First-principles data

interstitial Ni in densified vitreous SiO2, q = +1, mean over supercells by DFT (r2SCAN) (remark: the glass is a bond-switching model) → QTAIM charge of Ni at the start of migration 0.76 e, M_tot (initial state of migration) 1 μB, nearest-neighbour distance of Ni in the initial state of migration 2.02 angstrom, glass strain energy at the initial minimum of the migration path 0.60 eV